LC-ωPBE-D3(BJ)/SMD//B3LYP-D4 with no outer waters and a literature proton hydration energy predicts that the aqueous half-reaction [Cu(C3H6NO2)(H2O)4]⁺ + e⁻ ⇌ [Cu(C3H6NO2)(H2O)] + 3 H2O (ligand, in any protonation state: L-alaninate) (remark: the same calculation in ωB97M-V/SMD missed its lab check; the method's mean absolute error on like measurements is 0.44 V) has a standard reduction potential vs SHE of 0.38 V.